Calculated properties

Zn substituting for Ni (Zn(Ni)) in NiRu2Sc3 (P4/mmm, #123) (1 in 4) was studied in r²SCAN+rVV10, where its DOS near EF (about ±0.4 eV) equals 0.468 states/eV per atom. Within r²SCAN+rVV10, a neutral Si vacancy in Ni7Si (Fm-3m) (32-atom cell) is found to have a DOS near EF (about ±0.4 eV) of 0.983 states/eV per atom, a spin polarization near the Fermi level of -61.09 % and a maximum atom-resolved spin moment of 0.808 Bohr magnetons. Within PBEsol, TiAu (P4/mmm) is found to have a DOS near EF (about ±0.4 eV) of 1.200 states/eV per atom. Ga substituting for Si (Ga(Si)) (site 2 of 5) in C6GeSi5Sn2 (Cm, #8) (20% Ga) was studied in optB88-vdW, where its DOS near EF (about ±0.4 eV) equals 0.159 states/eV per atom. CuIn2NiPd (P3m1, #156) was studied in HSE06, where its DOS near EF (about ±0.4 eV) equals 0.384 states/eV per atom. A neutral Ag-on-Zn antisite (Ag(Zn)) (next to 11 Zn) in AgHfZn14 (Amm2, #38) (32-atom cell) was studied in HSE06, where its DOS near EF (about ±0.4 eV) equals 0.241 states/eV per atom. A neutral N-on-C antisite in Nb2CN (P-6m2) (32-atom cell) was studied in LAK, where its DOS near EF (about ±0.4 eV) equals 0.360 states/eV per atom. A neutral Fe-on-Rh antisite (Fe(Rh)) (next to 4 Fe and 8 Rh) in CoFeRh4 (Pmmm, #47) (48-atom cell) was studied in PBEsol (remark: doubtful: the cell isn't fully relaxed), where its DOS near EF (about ±0.4 eV) equals 1.343 states/eV per atom, its spin polarization near the Fermi level equals -1.24 %, its net spin magnetization integrated over the cell equals 17.02 Bohr magnetons and its maximum atom-resolved spin moment equals 2.559 Bohr magnetons. Si substituting for Ge (Si(Ge)) (9-fold site) in Au2Ge3Sr2 (P21/m, #11) (1 in 12) was studied in r²SCAN+SOC, where its DOS near EF (about ±0.4 eV) equals 0.310 states/eV per atom. Within r²SCAN, a neutral Ag vacancy (V(Ag)) (12-fold site) in Ag5MgZn (P4/mmm, #123) (28-atom cell) is found to have a DOS near EF (about ±0.4 eV) of 0.307 states/eV per atom. Within PBEsol, a neutral Ni vacancy (V(Ni)) in In2NNi6 (Fm-3m, #225) (36-atom cell) (remark: doubtful: the average over energy may be far from the value at the Fermi level itself, and can even change the other way) is found to have a DOS near EF (about ±0.4 eV) of 0.619 states/eV per atom. Within r²SCAN, CGaMnMo (P63mc, #186) is found to have a DOS near EF (about ±0.4 eV) of 0.465 states/eV per atom, a spin polarization near the Fermi level of -25.62 % and a maximum atom-resolved spin moment of 2.418 Bohr magnetons.